{"formula": "Na₂HoYS₄", "sg": "P2/m, #10", "xc": "r2SCAN shifted to the HSE06 gap", "refractive index at 589 nm (perpendicular to the ab plane)": 2.22, "refractive index at 589 nm (along b)": 2.35, "refractive index at 589 nm (along a)": 2.35}
{"formula": "Tl3Tb2HoSe6", "sg": "C2/m", "xc": "r2SCAN+rVV10 shifted to the HSE06 gap", "refractive index at 589 nm (along a)": 2.95, "refractive index at 589 nm (along b)": 2.95, "refractive index at 589 nm (perpendicular to the ab plane)": 3.07}